First-principles data

Task: estimate the r²SCAN result for AuSi7C8 in No. 8 (far pair).
Answer: computed largest E_g near the Fermi energy 1.049 eV and computed HOMO-LUMO gap 0.000 eV

Task: estimate the r2SCAN+rVV10 result for the neutral O vacancy (V_O) (site 3 of 4) in TiGe3O8 in No. 10 (48-atom cell).
Answer: computed largest E_g near the Fermi energy 1.037 eV and computed HOMO-LUMO gap 1.037 eV